DFT results

We ran DFT (r2SCAN) on NbVMn [Amm2, orthorhombic] and found that its per-atom electron population of the occupied Nb(4d) states is 4.3, its occupied Nb 4d band center relative to the Fermi level is -1.98 eV, its per-atom electron population of the occupied V(3d) states is 4.0, its occupied V 3d band center relative to the Fermi level is -1.65 eV, its per-atom electron population of the occupied Mn(3d) states is 5.8 and its occupied Mn 3d band center relative to the Fermi level is -2.49 eV. We ran r2SCAN+rVV10 on Na2USe4 [Cmmm, orthorhombic] and found that its per-atom electron population of the occupied U(6d) states is 2.9, its per-atom electron population of the occupied U(5f) states is 2.8, its band center ε_5f − E_VBM of occupied U states is -1.13 eV, its per-atom electron population of the occupied Se(4p) states is 4.5 and its band center ε_4p − E_VBM of occupied Se states is -1.67 eV.